First-principles data

Formula  System  Functional  Remark  Result
gaseous Mo(iPrCp)2H  name: hydridobis(isopropylcyclopentadienyl)molybdenum  r2SCAN-D4//ωB97X-D3(BJ)  not checked against measurements  ionisation energy (vertical) 5.88 eV; vertical first electron affinity 0.54 eV; EA_adiab 0.74 eV; anion VDE 0.80 eV
Ga-O bond-breaking reaction in wet etching of Ga silicate (cluster model [Ga(OH)3-OSi(OH)3]⁻) by aqueous HCl  microsolvated by 3 additional H2O, c(preassociated etchant) = 1 mol/L, entering ligand first adds to the metal center  LC-ωPBE-D3(BJ)/SMD//B3LYP-D4  this method missed its lab check; the metal has fewer neighbors than in many solids, so may react far more easily than its film; the metal may hold too few waters; ωB97M-V's barriers on metals are below measured ones; forms with a further bridge, which can be much lower, were left out  Δ‡G at 25 °C (greatest increase from the reactants or any preceding local minimum) 45.4 kJ mol⁻¹; log10 of the Eyring rate constant per bond (s⁻¹) at 25 °C and 1 M preassociated etchant 4.8
amorphous In2O3 (a-In2O3)  In atom (bonded to 5 O at 2.08 to 2.22 Å), defect-free, melt-quenched sample 4  HSE06 on r2SCAN geometries  such values missed their lab check, which had only other elements; a learned potential made the glass  nuclear quadrupole interaction constant C_Q(¹¹⁵In) 195 MHz
Al on Ti's site in amorphous TiB2  mean over sites  r2SCAN meta-GGA  not checked against measurements; a learned potential made the glass; other atoms move most in some hops; some hops end in hardly any well; sites were chosen for an easy hop of the host's atom  hopping barrier to a neighbouring vacant Ti site 0.80 eV; ΔE_a vs Ti self-diffusion, vacancy hop (barrier difference − binding) -1.02 eV